DFT results

| Formula | Symmetry | Case | Method | Remark | Result |
|---|---|---|---|---|---|
| Pt2S2SeTe | P1 | Cm order with 54% unlike pairs | DFT-LDA | doubtful: it includes the strain energy of another functional's geometry | energy relative to the Cm ordering with 46% unlike pairs -5.100 meV per atom |
| MnRuRhGa | R3m | at 12 GPa | HSE06 hybrid DFT | - | magnetic moment per atom 0.00 μB per atom |